First-principles data

r2SCAN+rVV10 predicts that amorphous Zr$_{0.55}$Si$_{0.37}$La$_{0.08}$O$_{1.96}$ (remark: a learned potential made the glass) has a volumetric mass density of 4.446 g/cm³, a Young's modulus of 103 GPa, a mean number of nearest neighbours around a cation of 5.51, a bond length averaged over all bonds of 2.035 Å and an energy of formation from the elements of -3.40 eV per atom.

r2SCAN+rVV10 predicts that amorphous Al43Hf29Ti28 oxide (remark: a learned potential made the glass) has a volumetric mass density of 5.671 g/cm³, a Young's modulus of 154 GPa, a mean number of nearest neighbours around a cation of 5.56, a bond length averaged over all bonds of 1.960 Å and an energy of formation from the elements of -3.40 eV per atom.

r2SCAN+rVV10 predicts that amorphous Ga$_{0.3}$Ge$_{0.08}$Te$_{0.54}$Se$_{0.08}$ (remark: a learned potential made the glass) has a volumetric mass density of 5.308 g/cm³, a Young's modulus of 28.0 GPa, an average coordination number Z of 3.07, a bond length averaged over all bonds of 2.647 Å and an energy of formation from the elements of -0.242 eV per atom.

r2SCAN+rVV10 gives amorphous Sb$_{0.43}$Se$_{0.51}$S$_{0.06}$ (remark: a learned potential made the glass) a volumetric mass density of 5.163 g/cm³, a Young's modulus of 18.9 GPa, an average coordination number Z of 2.54, a bond length averaged over all bonds of 2.647 Å and an energy of formation from the elements of -0.175 eV per atom.